Calculations on orthorhombic HfTaNbWSi$_2$ (Amm2) with DFT-HSE06 yield a density of electronic states g(E) within roughly 0.4 eV on either side of the Fermi level of 0.469 states/eV per atom. With DFT-HSE06, we obtain for orthorhombic Zr-Ti-V-Mn compound Zr$_2$TiV$_6$Mn$_3$ (Immm) (+1% [001] uniaxial strain, lateral dimensions fixed) a density of electronic states g(E) within roughly 0.4 eV on either side of the Fermi level of 0.666 states/eV per atom, a strain-induced change in total energy of 1.472 meV atom⁻¹ and a tension-positive uniaxial stress of 3.263 GPa. With DFT-PBEsol, we obtain for Ba2CuFeO3S (P4/nmm) (-3.6% biaxial strain in the (100) plane, other dimensions held) a density of electronic states g(E) within roughly 0.4 eV on either side of the Fermi level of 0.356 states/eV per atom, a DOS spin polarization near E$_F$ of -64.96 %, a maximum site-projected spin moment of 3.364 μ_B, a strain-induced change in total energy of 28.32 meV atom⁻¹ and a mean in-plane stress σ$_∥$ (positive = tensile) of -8.559 GPa. With r2SCAN+rVV10, we obtain for trigonal vanadium tin platinum sulfide (VSn$_2$PtS$_8$) (P$\bar{3}$m1) (in the unit cell of VSn$_2$PtSe$_8$) a density of electronic states g(E) within roughly 0.4 eV on either side of the Fermi level of 0.270 states/eV per atom, a DOS spin polarization near E$_F$ of 78.99 % and a maximum site-projected spin moment of 1.583 μ_B. Calculations on tetragonal Mg-Mn-Co-Pt compound MgMnCoPt (P$\bar{4}$2m) ((100) in-plane biaxial strain of +2%, no out-of-plane cell relaxation) with DFT-r2SCAN yield a density of electronic states g(E) within roughly 0.4 eV on either side of the Fermi level of 0.646 states/eV per atom, a DOS spin polarization near E$_F$ of -41.86 %, a maximum site-projected spin moment of 3.819 μ_B, a strain-induced change in total energy of 9.157 meV atom⁻¹ and a mean in-plane stress σ$_∥$ (positive = tensile) of 4.862 GPa. Calculations on rhombohedral MnGeTe$_3$ (R$\bar{3}$) (spin-restricted) with r2SCAN+rVV10 yield a density of electronic states g(E) within roughly 0.4 eV on either side of the Fermi level of 1.163 states/eV per atom. With DFT (LDA), we obtain for KTi2PbO6 (C2/c) a density of electronic states g(E) within roughly 0.4 eV on either side of the Fermi level of 0.210 states/eV per atom. With DFT-PBEsol, we obtain for tetragonal Sc-Fe-Ru-Pd compound Sc$_8$Fe$_3$RuPd$_4$ (I4/mmm) a density of electronic states g(E) within roughly 0.4 eV on either side of the Fermi level of 0.464 states/eV per atom. Calculations on monoclinic InGeSb (Cm) with TM yield a density of electronic states g(E) within roughly 0.4 eV on either side of the Fermi level of 0.418 states/eV per atom. With DFT-PBEsol, we obtain for Cu3AuTe2 (I4132) a density of electronic states g(E) within roughly 0.4 eV on either side of the Fermi level of 0.258 states/eV per atom. Calculations on trigonal Ni-Sn compound NiSn$_4$ (P3$_1$21) with BEEF-vdW yield a density of electronic states g(E) within roughly 0.4 eV on either side of the Fermi level of 0.480 states/eV per atom. Calculations on tetragonal Hf-Zr-Zn compound HfZr$_2$Zn$_3$ (I4/mmm) with optPBE-vdW (remark: doubtful: the average over energy may be far from the value at the Fermi level itself, and can even change the other way) yield a density of electronic states g(E) within roughly 0.4 eV on either side of the Fermi level of 0.502 states/eV per atom. Calculations on Na2ScRuO6 (#123) (P4/mmm-ordered, unlike-pair fraction 33%) with DFT-r2SCAN (remark: doubtful) yield a density of electronic states g(E) within roughly 0.4 eV on either side of the Fermi level of 0.524 states/eV per atom and a DOS spin polarization near E$_F$ of 30.12 %. With DFT-r2SCAN, we obtain for orthorhombic cesium uranium zirconium telluride (CsUZrTe$_5$) (Pmma) (+2.25% shear, axes [001] and [010]) a density of electronic states g(E) within roughly 0.4 eV on either side of the Fermi level of 0.526 states/eV per atom, a DOS spin polarization near E$_F$ of 49.65 %, a maximum site-projected spin moment of 2.281 μ_B, a strain-induced change in total energy of 0.372 meV atom⁻¹ and a shear stress component of 0.152 GPa. With DFT-HSE06, we obtain for orthorhombic Mo-Rh compound MoRh (Amm2) a density of electronic states g(E) within roughly 0.4 eV on either side of the Fermi level of 0.531 states/eV per atom. Calculations on HT-TiPtGe (Pnma) (-1.5% biaxial strain in the (001) plane) with DFT-r2SCAN (remark: doubtful: the average over energy may be far from the value at the Fermi level itself, and can even change the other way) yield a density of electronic states g(E) within roughly 0.4 eV on either side of the Fermi level of 0.393 states/eV per atom. With HISS, we obtain for orthorhombic titanium cobalt silicide (TiCo$_6$Si$_5$) (Cmmm) (under 6 GPa) a density of electronic states g(E) within roughly 0.4 eV on either side of the Fermi level of 0.127 states/eV per atom, a DOS spin polarization near E$_F$ of 99.61 % and a maximum site-projected spin moment of 1.251 μ_B. With HISS, we obtain for orthorhombic Co-Cu-Sn compound Co$_2$Cu$_7$Sn$_3$ (Imm2) a density of electronic states g(E) within roughly 0.4 eV on either side of the Fermi level of 0.186 states/eV per atom, a DOS spin polarization near E$_F$ of -7.80 % and a maximum site-projected spin moment of 1.937 μ_B. With MVS, we obtain for trigonal tantalum iron telluride (TaFeTe$_2$) (P3m1) (magnetic configuration: parallel) a density of electronic states g(E) within roughly 0.4 eV on either side of the Fermi level of 0.519 states/eV per atom, a DOS spin polarization near E$_F$ of -78.82 % and a maximum site-projected spin moment of 2.038 μ_B. Calculations on hexagonal NbMo$_3$S$_4$Se$_4$ (P$\bar{6}$m2) with rev-vdW-DF2 yield a density of electronic states g(E) within roughly 0.4 eV on either side of the Fermi level of 0.241 states/eV per atom. With DFT-r2SCAN, we obtain for tetragonal zirconium gallium germanide (Zr$_5$GaGe$_2$) (I4/mcm) (in the unit cell of Zr$_5$GaSn$_2$) a density of electronic states g(E) within roughly 0.4 eV on either side of the Fermi level of 0.891 states/eV per atom. With DFT (LDA), we obtain for tetragonal niobium molybdenum oxide (NbMoO$_5$) (P4/n) (in the unit cell of VMoO$_5$) a density of electronic states g(E) within roughly 0.4 eV on either side of the Fermi level of 0.361 states/eV per atom. Calculations on AgAlSe2 (Amm2) with DFT-HSE06 yield a density of electronic states g(E) within roughly 0.4 eV on either side of the Fermi level of 0.076 states/eV per atom. With r2SCAN+rVV10, we obtain for tetragonal V-Mn-Fe-Mg compound VMnFeMg (P4$_2$/mmc) (remark: doubtful) a density of electronic states g(E) within roughly 0.4 eV on either side of the Fermi level of 0.468 states/eV per atom, a DOS spin polarization near E$_F$ of 13.61 %, a maximum site-projected spin moment of 3.606 μ_B and an E − E(F$\bar{4}$3m ordering) of 9.078 meV atom⁻¹. With TM, we obtain for Pb2Sn3HgTe6 (C2/m) (-2.4% uniaxial strain along [010]) a density of electronic states g(E) within roughly 0.4 eV on either side of the Fermi level of 0.305 states/eV per atom. With r2SCAN+SOC, we obtain for orthorhombic zirconium ruthenium silicide (ZrRuSi) (Pnma) (+2.4% [001] uniaxial strain, lateral dimensions fixed) a density of electronic states g(E) within roughly 0.4 eV on either side of the Fermi level of 0.444 states/eV per atom. With DFT-r2SCAN, we obtain for Ta3NbRu2 (C2/m) a density of electronic states g(E) within roughly 0.4 eV on either side of the Fermi level of 0.768 states/eV per atom and an E − E(Amm2 ordering) of -0.567 meV atom⁻¹. Calculations on monoclinic Rh-Pt-In-Sn compound Rh$_2$Pt$_4$In$_7$Sn (Pm) (+1.6% [100] uniaxial strain, lateral dimensions fixed) with DFT-PBEsol yield a density of electronic states g(E) within roughly 0.4 eV on either side of the Fermi level of 0.516 states/eV per atom, a strain-induced change in total energy of 1.962 meV atom⁻¹ and a tension-positive uniaxial stress of 1.888 GPa. Calculations on tetragonal Ti-Ni-Co compound TiNiCo$_6$ (I4/mmm) with DFT-r2SCAN (remark: doubtful) yield a density of electronic states g(E) within roughly 0.4 eV on either side of the Fermi level of 0.879 states/eV per atom, a DOS spin polarization near E$_F$ of -71.10 % and a maximum site-projected spin moment of 1.598 μ_B. Calculations on six-layer hexagonal BaRuO$_3$ with MGGAC yield a density of electronic states g(E) within roughly 0.4 eV on either side of the Fermi level of 0.651 states/eV per atom. Calculations on orthorhombic yttrium nickel palladium arsenide (Y$_2$NiPdAs$_2$) (Pmc2$_1$) (uniaxial [010] strain of +0.8%) with DFT-r2SCAN yield a density of electronic states g(E) within roughly 0.4 eV on either side of the Fermi level of 0.355 states/eV per atom, a strain-induced change in total energy of 0.458 meV atom⁻¹ and a tension-positive uniaxial stress of 1.009 GPa. With DFT-PBEsol, we obtain for Hf3TaAl2C2 (P3m1) a density of electronic states g(E) within roughly 0.4 eV on either side of the Fermi level of 0.314 states/eV per atom.